Calculations on a surface Mo atom (bonded to 10 Mo, and to 2 O of the adsorbate; 0.1 Å above the adsorbate-free surface's top heavy atom) beside reacted SO2 (split into 2 × O (on Mo) and S (on Mo)) on adsorbate-free Mo(110) (coverage 0.89 per nm²) with r2SCAN on r2SCAN+rVV10 geometries (remark: other products may be lower) yield a ground-state Bader charge of Mo of 0.63 e and a Bader charge of Mo with the core hole (hole charge included) of 0.19 e.